First-principles data

| formula | space group | case | theory | remark | result |
|---|---|---|---|---|---|
| LaAuOSe | P4/nmm | - | DFT-PBEsol | - | lowest ω$_{opt}$(Γ) (< 0 if imaginary) -64.70 cm⁻¹ |
| Pd3TeSe5 | P3m1 | - | rVV10 | - | lowest ω$_{opt}$(Γ) (< 0 if imaginary) 32.66 cm⁻¹ |
| Nb$_2$CSb MAX phase | P6$_3$/mmc | - | DFT-r2SCAN | - | lowest ω$_{opt}$(Γ) (< 0 if imaginary) 87.01 cm⁻¹ |
| Sc$_4$Zr$_2$Al$_2$ON | I4/mmm | - | PET-OMat-S (machine-learned potential) | - | lowest ω$_{opt}$(Γ) (< 0 if imaginary) 92.68 cm⁻¹ |
| ZrPt2O6 | P-31m | - | DFT-PBEsol | - | lowest ω$_{opt}$(Γ) (< 0 if imaginary) 154.2 cm⁻¹; mean high-frequency relative permittivity 8.354; lattice thermal conductivity (κ$_{xx}$ + κ$_{yy}$ + κ$_{zz}$)/3 at 300 K 27.23 W/m·K; κ$_L$ perpendicular to c at 300 K 31.43 W/m·K; κ$_L$ along the c axis at 300 K 18.82 W/m·K; direction-averaged lattice contribution to the thermal conductivity at 300 K with every element isotopically pure 27.81 W/m·K |
| Sc$_2$HfTe$_4$ | Cmmm | ε$_{biax}$ = +2% in the (001) plane | SevenNet-0 (machine-learned potential) | - | lowest ω$_{opt}$(Γ) (< 0 if imaginary) -39.43 cm⁻¹ |
| Ba$_3$Ti$_2$O$_7$ | I4/mmm | - | SevenNet-0+D3(BJ) (machine-learned potential) | - | lowest ω$_{opt}$(Γ) (< 0 if imaginary) -161.4 cm⁻¹ |
| Cd$_5$HgZn$_2$S$_8$ | P3m1 | - | DFT-PBEsol | - | lowest ω$_{opt}$(Γ) (< 0 if imaginary) 19.25 cm⁻¹ |
| MgLuNO | P4/mmm | - | DFT-r2SCAN | - | lowest ω$_{opt}$(Γ) (< 0 if imaginary) 111.0 cm⁻¹ |
| RuPt5 | C2/m | - | DFT-PBEsol | - | lowest ω$_{opt}$(Γ) (< 0 if imaginary) 87.32 cm⁻¹ |
| KPbIrH$_6$ | P3m1 | - | DFT-PBEsol | - | lowest ω$_{opt}$(Γ) (< 0 if imaginary) 61.65 cm⁻¹; mean high-frequency relative permittivity 5.721; n$_∞$ (orientational average) 2.392; optical birefringence (extraordinary minus ordinary) -0.548 |
| Ag$_2$HgSiS$_4$ | Pmn2$_1$ | - | MACE-MPA-0 (machine-learned potential) | - | lowest ω$_{opt}$(Γ) (< 0 if imaginary) 23.06 cm⁻¹ |
| Lu$_2$Mn$_3$Fe | R$\bar{3}$m | - | SevenNet-0 (machine-learned potential) | - | lowest ω$_{opt}$(Γ) (< 0 if imaginary) 31.60 cm⁻¹ |
| SrZnSi | P63/mmc | - | DFT-r2SCAN | - | lowest ω$_{opt}$(Γ) (< 0 if imaginary) 89.04 cm⁻¹ |
| InSbSSe$_2$ | P3m1 | shear strain of +3% between the [11$\bar{2}$0] and [1$\bar{1}$00] directions | DFT (LDA) | - | lowest ω$_{opt}$(Γ) (< 0 if imaginary) 39.99 cm⁻¹ |
| rock-salt InN | Fm-3m | -1.5% uniaxial strain along [110] | optB88-vdW | - | lowest ω$_{opt}$(Γ) (< 0 if imaginary) 239.0 cm⁻¹ |
| RbHS (rubidium hydrosulfide) | P2$_1$/m | - | r²SCAN+D4 | - | lowest ω$_{opt}$(Γ) (< 0 if imaginary) 35.85 cm⁻¹; mean high-frequency relative permittivity 2.672; n$_∞$ (orientational average) 1.635 |
| Mn2FePb | F-43m | - | DFT-r2SCAN | not the ground state; doubtful | lowest ω$_{opt}$(Γ) (< 0 if imaginary) -209.8 cm⁻¹ |
| SnGe$_4$Si | Imm2 | pressurized to 4.5 GPa | DFT (LDA) | - | lowest ω$_{opt}$(Γ) (< 0 if imaginary) 57.96 cm⁻¹ |
| LaSc$_3$O$_6$ | R$\bar{3}$ | - | PET-OMat-S (machine-learned potential) | - | lowest ω$_{opt}$(Γ) (< 0 if imaginary) 73.59 cm⁻¹; lattice thermal conductivity (κ$_{xx}$ + κ$_{yy}$ + κ$_{zz}$)/3 at 300 K 3.588 W/m·K; κ$_L$ perpendicular to c at 300 K 3.944 W/m·K; κ$_L$ along the c axis at 300 K 2.875 W/m·K; direction-averaged lattice contribution to the thermal conductivity at 300 K with every element isotopically pure 3.588 W/m·K |
| Cr$_7$Ge | Pm$\bar{3}$ | ε$_{biax}$ = -1% in the (001) plane | DFT-PBEsol | - | lowest ω$_{opt}$(Γ) (< 0 if imaginary) 160.7 cm⁻¹ |
| HgGa2Se2 | R-3m | - | DFT-r2SCAN | - | lowest ω$_{opt}$(Γ) (< 0 if imaginary) 13.35 cm⁻¹; mean high-frequency relative permittivity 6.853; n$_∞$ (orientational average) 2.618 |
| BaTeWO$_6$ | P3 | - | DFT-PBEsol | - | lowest ω$_{opt}$(Γ) (< 0 if imaginary) 65.07 cm⁻¹; mean high-frequency relative permittivity 4.290; n$_∞$ (orientational average) 2.071; optical birefringence (extraordinary minus ordinary) -0.427 |
| ilmenite-type zinc metasilicate | - | uniaxially strained by -1.5% along [1$\bar{1}$00] | DFT-HSE06 | - | lowest ω$_{opt}$(Γ) (< 0 if imaginary) 145.9 cm⁻¹ |